Nb2Sr3O7 (I4/mmm, No. 139) | r²SCAN | elongation of the equilibrium crystal habit 1 | flatness of the Wulff construction 1.15 | surface area fraction of the dominant form on the equilibrium crystal shape 29 % | ⟨γ⟩_Wulff 1.05 J/m^2 | formation energy ΔEf for a 5 nm crystallite -2.951 eV atom⁻¹ | Wulff shape sphericity Ψ 0.92